At the r2SCAN level, Ag2B2SSe3 (P1) (P1 order with 42% unlike pairs) shows a volume per atom of 18.2 Å³ per atom.
At the r2SCAN+D3(BJ) level, orthorhombic Br1 Cl1 F1 Ge1 H3 (No. 62) shows a volume per atom of 19.6 Å³ per atom.